DFT results

Ba5Mg4Zn4 (I4/m) was studied in r2SCAN, where its density equals 4.11 g/cm³, its energy above competing phases equals 30 meV/atom, its cohesive energy equals 1.89 eV/atom and its states at Fermi level equals 0.77 per eV per atom.

Within r²SCAN+D4, α-GeSe (Pnma) is found to have a density of 5.25 g/cm³ and an energy above competing phases of 18 meV/atom. Experimentally, it has a density of 5.52 g/cm³ (orthorhombic).

titanium aluminum carbide 312 (Ti$_3$AlC$_2$) (P6$_3$/mmc, #194) was studied in r2SCAN, where its density equals 4.25 g/cm³, its energy above competing phases equals -9 meV/atom, its cohesive energy equals 6.36 eV/atom and its states at Fermi level equals 0.28 per eV per atom. In the lab, it shows a density of 4.2 g/cm³ (312 MAX phase).

Within r2SCAN, Ta$_3$SiN (Cmcm, #63) is found to have a density of 14.00 g/cm³, an energy above competing phases of 84 meV/atom, a cohesive energy of 7.51 eV/atom and a states at Fermi level of 0.33 per eV per atom.